Simulation summary

Formula; Space group; Case; Theory; Remark; Result
ordered Mg0.25Zn0.75S0.25Te0.75; Amm2, no. 38; selenium substituting for sulfur (Se_{S}), 1 in every 4 substituted; PET-OMAD-S (machine-learned potential); -; substitution energy E_sub -0.03 eV
Co8Si; I4/mmm, no. 139; (110) surface plane, 10.4 Å slab; PBEsol; -; "electronic density of states near the Fermi level (within about 0.2 eV) 1.233 states/eV per atom; spin polarization P close to the Fermi level -61.19 %; largest single-site spin moment (m_max) 1.658 μB"
Ge3Te4; R-3m; sheet, 1 layer; LDA; doubtful; cleaving energy 0.33 J m-2
BaTiF6 (barium hexafluorotitanate); R-3m, no. 166; (11-20) surface plane, 14.8 Å slab; PBEsol; -; ionisation energy 9.10 eV